With TM, we obtain for the lithium silver oxide Li5AgO4 (C2/m) a theoretical bandgap energy of 1.61 eV.